Computed values

With DFT-r2SCAN, we obtain for Hf4Co3Rh (R-3m) a bare plasma frequency ωpl of 3.68 eV, a r.m.s. Fermi speed of 4.61 ×10⁵ m/s, a ρ·λ of 17.7 ×10⁻¹⁶ Ω m², an ωp,min of 3.61 eV, a max. plasma freq. of 3.81 eV and a ρλ product along the best axis of 16.4 ×10⁻¹⁶ Ω m². Calculations on CrFe2Ru (P4/mmm) with DFT-r2SCAN yield a bare plasma frequency ωpl of 5.20 eV, a r.m.s. Fermi speed of 3.72 ×10⁵ m/s, a ρ·λ of 7.43 ×10⁻¹⁶ Ω m², an ωp,min of 5.18 eV, a max. plasma freq. of 5.24 eV and a ρλ product along the best axis of 7.05 ×10⁻¹⁶ Ω m². With r2SCAN+rVV10, we obtain for Sr4AsP2 (I-42d) a bare plasma frequency ωpl of 1.69 eV, a r.m.s. Fermi speed of 1.78 ×10⁵ m/s, a ρ·λ of 34.6 ×10⁻¹⁶ Ω m², an ωp,min of 1.68 eV, a max. plasma freq. of 1.69 eV and a ρλ product along the best axis of 34.4 ×10⁻¹⁶ Ω m². With DFT-r2SCAN, we obtain for Tb2Au2In (P4/mbm) a bare plasma frequency ωpl of 3.79 eV, a r.m.s. Fermi speed of 4.42 ×10⁵ m/s, a ρ·λ of 17.4 ×10⁻¹⁶ Ω m², an ωp,min of 2.87 eV, a max. plasma freq. of 5.16 eV and a ρλ product along the best axis of 10.1 ×10⁻¹⁶ Ω m². Calculations on Sr3Pt4Sb4 (Immm) with r2SCAN+rVV10 yield a bare plasma frequency ωpl of 3.27 eV, a r.m.s. Fermi speed of 5.95 ×10⁵ m/s, a ρ·λ of 29.7 ×10⁻¹⁶ Ω m², an ωp,min of 2.26 eV, a max. plasma freq. of 4.06 eV and a ρλ product along the best axis of 21.6 ×10⁻¹⁶ Ω m². Calculations on MnNiAl12 (Amm2) with DFT-r2SCAN yield a bare plasma frequency ωpl of 2.83 eV, a r.m.s. Fermi speed of 3.62 ×10⁵ m/s, a ρ·λ of 24.6 ×10⁻¹⁶ Ω m², an ωp,min of 2.65 eV, a max. plasma freq. of 3.06 eV and a ρλ product along the best axis of 23.4 ×10⁻¹⁶ Ω m². Calculations on Mg9Ag11In4 (Cmmm) with DFT-r2SCAN yield a bare plasma frequency ωpl of 4.96 eV, a r.m.s. Fermi speed of 8.26 ×10⁵ m/s, a ρ·λ of 17.7 ×10⁻¹⁶ Ω m², an ωp,min of 4.56 eV, a max. plasma freq. of 5.41 eV and a ρλ product along the best axis of 14.9 ×10⁻¹⁶ Ω m². Calculations on CrNiRuAl (F-43m) with DFT-r2SCAN yield a bare plasma frequency ωpl of 2.07 eV, a r.m.s. Fermi speed of 2.18 ×10⁵ m/s, a ρ·λ of 27.1 ×10⁻¹⁶ Ω m² and a current spin polarisation P of 100 %. Calculations on Mn2Rh (Pnma) with DFT-r2SCAN yield a bare plasma frequency ωpl of 3.16 eV, a r.m.s. Fermi speed of 3.71 ×10⁵ m/s, a ρ·λ of 19.4 ×10⁻¹⁶ Ω m², an ωp,min of 2.63 eV, a max. plasma freq. of 3.98 eV and a ρλ product along the best axis of 11.7 ×10⁻¹⁶ Ω m². With DFT-r2SCAN, we obtain for Ba4Sr3Ca2 (C2/m) a bare plasma frequency ωpl of 1.51 eV, a r.m.s. Fermi speed of 2.89 ×10⁵ m/s, a ρ·λ of 71.3 ×10⁻¹⁶ Ω m², an ωp,min of 1.40 eV, a max. plasma freq. of 1.65 eV and a ρλ product along the best axis of 63.6 ×10⁻¹⁶ Ω m². With DFT-r2SCAN, we obtain for CrMn2SbN (P4/mmm) a bare plasma frequency ωpl of 3.21 eV, a r.m.s. Fermi speed of 4.30 ×10⁵ m/s, a ρ·λ of 21.9 ×10⁻¹⁶ Ω m², an ωp,min of 1.24 eV, a max. plasma freq. of 3.83 eV and a ρλ product along the best axis of 15.4 ×10⁻¹⁶ Ω m². Calculations on Pd25Ge9 (P-3) with DFT-r2SCAN yield a bare plasma frequency ωpl of 3.00 eV, a r.m.s. Fermi speed of 3.71 ×10⁵ m/s, a ρ·λ of 21.3 ×10⁻¹⁶ Ω m², an ωp,min of 2.49 eV, a max. plasma freq. of 3.23 eV and a ρλ product along the best axis of 18.8 ×10⁻¹⁶ Ω m².